Computed values

Ag2AuSb2 (P-3m1), at 2 GPa by DFT-PBE => a-axis lattice constant 3.203 Å, unit-cell parameter c 24.14 Å, ρ_calc 10.16 g/cm^3, average nearest-neighbour interatomic distance 2.950 Å, mean radius of the first coordination shell around the silver site 3.068 Å
GaAlSb2 (Cm) by vdW-DF-cx => electron effective mass m* 0.03 m_e
AgCu3Ni2Sn2 (Pmm2) by DFT-r2SCAN => a-axis lattice constant 4.011 Å, b-axis length 4.025 Å, unit-cell parameter c 7.083 Å, ρ_calc 9.488 g/cm^3, average nearest-neighbour interatomic distance 2.634 Å, shortest Ag nearest-neighbour distance 2.730 Å
ordered CdS0.25Se0.5Te0.25 (Pm), +1% biaxial strain parallel to (001) by DFT-r2SCAN => hole effective mass (harmonic mean over directions) 0.270 m_e, strain-induced change in total energy 1.064 meV atom⁻¹, direction-averaged in-plane stress σip (positive for tension) 0.692 GPa
Ga2SeS (P3m1), -1% uniaxial strain along [1-100] by HSE06@PBE => calculated bandgap energy 1.9 eV
caesium sulphide (Cs2S), 2D form by DFT-HSE06 => calculated direct gap Eg,dir 2.346 eV
HfO9Sr3Ti2 (P4/mmm) by SevenNet-l3i5 (machine-learned potential) => enthalpy of formation -3.2 eV per atom
K2NaAlF6 (Fm-3m), -1% biaxial strain in the (111) plane by DFT-PBEsol => lowest optical-branch frequency at the BZ center (negative for an imaginary mode) 36.43 1/cm, average high-frequency dielectric constant 2.032, directionally averaged long-wavelength refractive index 1.425, ne − no 0.000 [lab value: unstrained K2NaAlF6 (elpasolite, Fm-3m): refractive index = 1.376 (at 589 nm)]
ordered Zr0.375Ti0.625Si (Pmm2) by DFT-r2SCAN => average DOS within approximately ±0.4 eV of the Fermi level 0.521 states/eV per atom
C2WZr (P-6m2), -1% biaxial strain parallel to (0001) by DFT-PBEsol (remark: without LO-TO splitting) => highest-frequency Γ mode without LO–TO splitting 708 1/cm
HfMoN2 (P-6m2) by LAK => mean atomic volume 11 Å^3/atom
MoO9W2 (Cmmm), +1.6% biaxial strain parallel to (100) by DFT-PBE (remark: doubtful: the gap is so narrow that the bands may be inverted) => hole effective mass (harmonic mean over directions) 1.954 m_e